crystal & space group & case & theory & calculated bandgap [eV] & lab value \\
\hline
Hf$_2$SnSiO$_8$ & #10 & - & TPSS & 2.47 & - \\
Ga2AlNAs2 & P-3m1 & - & r2SCAN & 0.00 & - \\
LuCuO$_3$ & #167 & - & HSE06 & 0.00 & - \\
CSe$_2$ & #62 & at a pressure of 4 GPa & HSE06+D3 & 2.00 & - \\
SnC$_6$Si & #38 & uniaxial [010] strain of -1% & mBEEF & 0.00 & - \\
InGaSTe & R3m & - & HSE12 & 1.60 & - \\
Hf4NbWSe6Te6 & P1 & - & vdW-DF & 0.00 & - \\
CoNiInSb & Pmma & - & LDA & 0.00 & - \\
CuNbO$_3$ & #14 & -2% (001) biaxial strain & HSE12s & 1.95 & unstrained CuNbO3 (monoclinic, C2/m): band gap = 2.0 eV \\
RbKC2O2 & Cmcm & +3% uniaxial strain along [010] & DD-r2SCANH & 5.10 & - \\
Cr$_6$CoRh & #115 & - & PBEsol & 0.00 & - \\
Ba$_3$RuFe$_2$Se$_9$ & #164 & - & HSE06 & 0.00 & - \\